Computed values

- MgCd<sub>2</sub>Zn<sub>4</sub>Te<sub>7</sub> (R3m), +0.75% biaxial strain parallel to (0001): PBEsol hole effective mass (harmonic mean over directions) 0.226 m_e, strain energy per atom 0.759 meV/atom, mean biaxial stress (tension positive) 0.607 GPa
- C<sub>10</sub>H<sub>15</sub>N<sub>3</sub>O<sub>8</sub> (P1), under an applied pressure of 4 GPa: TASK (remark: doubtful) hole effective mass (harmonic mean over directions) 5.555 m_e
- Y4In3GaO12 (P-1): PBEsol hole effective mass (harmonic mean over directions) 1.373 m_e
- MgLi<sub>2</sub>SnS<sub>4</sub> (I-42m): PBEsol+D3 (remark: doubtful) hole effective mass (harmonic mean over directions) 0.705 m_e
- CGa<sub>4</sub>Cl<sub>6</sub>O (R3m), under an applied pressure of 1 GPa: rVV10 hole effective mass (harmonic mean over directions) 1.150 m_e
- K<sub>3</sub>AlF<sub>6</sub> (I4/mmm): vdW-DF-cx (remark: doubtful) hole effective mass (harmonic mean over directions) 6.155 m_e
- In<sub>2</sub>TaNbO<sub>8</sub> (P2): LAK (remark: doubtful) hole effective mass (harmonic mean over directions) 2.099 m_e
- Sn<sub>3</sub>SSe<sub>5</sub> (Cm): MGGAC (remark: doubtful) hole effective mass (harmonic mean over directions) 0.488 m_e